DFT results

According to ωB97M-V/SMD//B3LYP-D4 with no outer waters, aqueous [Ba(C4H4O6)(H2O)7] (distorted bicapped square antiprismatic, singlet, ligand bound by 2 alcohol OH and 1 carboxyl O, protonated at coordinated alcohol O ×2; ligand, in any protonation state: L-tartrate) has an orbital energy of the HOMO of -9.754 eV, a LUMO energy (may be a diffuse state) of 0.329 eV, a solvation energy ΔE_solv in implicit solvent of -337.1 kJ mol⁻¹ and a dipole moment μ of 30.51 D.

At the RPBE//rev-vdW-DF2 level, SiH3 on Si-terminated C54 TiSi2(111) with 15.4 preadsorbed Si atoms per nm² (A = 1.36 nm²) (remark: the same calculation in rev-vdW-DF2 missed its lab check on clean surfaces; the surface itself rearranges; the layer rearranges into a lower form than its reference; the layer is metastable) shows a ΔE_f [SiH4(g)/H2(g) reference] of -0.46 eV and a ΔE_ads relative to the clean surface (positive = weaker adsorption) of -0.48 eV.

At the BEEF-vdW on rescaled rev-vdW-DF2 geometries level, a layer of atomic H on the Ir(111) surface (hydrogen coverage 10.3 nm⁻²) (remark: the same calculation in rev-vdW-DF2 missed its lab check on pure metals) shows a mean adsorption energy per H atom (H taken from gaseous ½ H2, negative if exothermic) of -0.22 eV.

According to r2SCAN ΔSCF on r2SCAN+rVV10 geometries, a C atom (in C3H5O2; bonded to 2 H and 2 C) of reacted EtCOOH (split into C3H5O2 (on Ta) and H (on Ta)) on bare cubic TaN(100), distorted (coverage 0.65 per nm²) (remark: its lab check passed, but had no case like this; the thin slab distorts; the surface is metastable, as it has a lower form; the slab is probably too thin, so it may be 0.4 eV off; other products may be lower; the hole is probably overscreened in this small cell) has a C 1s binding energy (referenced to the Fermi level, calibrated to one measured line) of 286.39 eV.

At the harmonic transition-state theory on optB88-vdW//rev-vdW-DF2 level, the reaction Al(CH2CHCH2)I* → AlI* + CH2CHCH2* on Al/Ir-terminated IrAl(110) (remark: the same calculation in rev-vdW-DF2 missed its lab check on barriers) shows a log10 of the forward rate constant in s⁻¹ at 200 °C of 8.6, a log10 of the forward rate constant in s⁻¹ at 300 °C of 9.3, a log10 of the forward rate constant in s⁻¹ at 400 °C of 9.8 and a log10 k_b (s⁻¹ per site, unit coverages) at 300 °C of 6.1.

According to HSE06, an O vacancy near the interface of orthorhombic Hf0.5Zr0.5O2(100) on amorphous SiO2 (1.9 Å into the amorphous SiO2 from interface 1, at a site bonded to 2 Si) (remark: one site in one model; a metastable level; this method missed its lab check) has a thermodynamic transition level (+1/0) with respect to the valence band maximum of orthorhombic Hf0.5Zr0.5O2 of 1.15 eV, a transition level below conduction band of orthorhombic Hf0.5Zr0.5O2 (+1/0) of 4.41 eV, a (+1/0) charge transition level above the VBM of amorphous SiO2 of 1.67 eV and a (+1/0) charge transition level below the CBM of amorphous SiO2 of 5.80 eV.

According to LAK on r2SCAN geometries, a Ga atom (with a share of the trapped electrons; neighbours O at 1.92, 1.94 and 1.96 Å; nearest metal In at 2.74 Å; 1.7 Å from the defect) at an O vacancy holding one H (charge -1; as H on metal; the missing O was bonded to 1 In and 2 Ga; nearest metals Ga at 1.7 Å, In at 1.8 Å, Ga at 2.3 Å, Ga at 3.2 Å and Ga at 3.3 Å) in amorphous In-Ga-Zn-O (In:Ga:Zn = 1:4:1) (remark: such values missed their lab check; a learned potential made the glass; metals trap two of the electrons, and in HSE06 such forms are almost never as stable as charge +1) has a ⁷¹Ga quadrupole coupling C_Q (eQV_zz/h) of 24.7 MHz and an electric-field-gradient (EFG) asymmetry η of 0.65.

At the PBEsol level, tetragonal (P42/nmc) ZrO2 with Nb on 6.25% of the cation sites and N on 3.12% of the anion sites (stress-free, one quasi-random Zr30Nb2O62N2 cell) (remark: not checked against measurements) shows a mean high-frequency relative permittivity of 5.78.

At the LDA on r2SCAN+rVV10 geometries level, substitutional Al on the Hf site with a paired O vacancy at the 180° domain boundary on the (010) plane in polar Pca2₁ HfO2 (no sign change of the tetragonal X_2⁻ mode, polar layers in register, net charge +1, defect at fractional positions (0, 0, 0) and (-0.25, -0.25, -0.25) of the nonpolar parent, O site with CN = 3, wall area 53 Å² per defect, wall migration by the shift-inside path (O stays in its cation tetrahedron)) (remark: not checked against measurements; the defect partly reverses its neighbours; the wall slides freely from some places; only estimated from the clean wall's barrier; uncorrected for its images' field, which can attract the wall) shows a highest overall energy barrier for domain-wall motion past the defect in the easier direction of 1.192 eV and a highest overall energy barrier for domain-wall motion past the defect in the harder direction of 1.936 eV.

According to ωB97M-V//ωB97X-D3(BJ), gaseous BCl2(NEtMe) (name: dichloro(ethylmethylamino)borane) has a N 2p contribution to the orbital from which the electron is removed in vertical ionisation of 58 %, a Cl 3p contribution to the orbital from which the electron is removed in vertical ionisation of 15 %, a H 1s contribution to the orbital from which the electron is removed in vertical ionisation of 11 %, a C 2p contribution to the orbital from which the electron is removed in vertical ionisation of 10 %, a B 2p contribution to the orbital from which the electron is removed in vertical ionisation of 4 % and a r.m.s. radius of the orbital that loses an electron on vertical ionisation of 1.8 Å.

According to LAK ΔSCF on r2SCAN geometries, the metal atom (of those within 4 Å) whose 1s level changes most at an O vacancy (charge +2) in InGaZnO4 (amorphous, low density, 5.24 g/cm³) (remark: not checked against measurements; a learned potential made the glass; without the cell's charged background, about 0.2 eV higher per unit of positive charge; some sites aren't minima in HSE06; most sites include a lasting rearrangement of the glass) has a site-averaged Zn 2p CLS (20 Zn sites, site BE minus mean Zn BE in the defect-free film) of 0.57 eV, a Zn 2p CLS (min. of 20 Zn sites, site BE minus average Zn BE in the defect-free film) of -0.75 eV, a highest zinc 2p binding-energy shift among the 20 sites occupied by zinc, with that element's mean in the defect-free film taken as zero of 1.29 eV, a mean Zn 2p binding energy of the 11 sites bound to 3 O minus that of all Zn atoms in the defect-free film of 0.76 eV and a mean Zn 2p binding energy of the 9 sites bound to 4 O minus that of all Zn atoms in the defect-free film of 0.34 eV.

At the PBEsol level, Cl on Al's site in Ni5Al3 (Cmmm) (the 4j Al site, with the a axis shorter than b) (remark: not checked against measurements) shows an E_f − E_f,min for Cl sites, Ni-rich limit bounded by zero native defect formation energy of 0.07 eV, an E_f − E_f,min for Cl sites, Al-rich limit bounded by zero native defect formation energy of 0.43 eV and a relative formation energy of Cl (most stable site = 0) at chemical potentials midway between the two limits of 0.07 eV.